When a Ti dopant on an Y site (Ti_Y) in cubic O3Y2 (charge 0, spin 1/2, on the Y site with 6 O at a mean 2.28 Å, about S6 symmetry, nucleus: Y with 6 O at 2.25 to 2.32 Å, 3.46 Å from the atom with the most spin, mean of 6 alike) is calculated with r2SCAN on HSE06 geometries, the spin-up minus spin-down electron count in the atom's Voronoi cell is 0.001 electrons.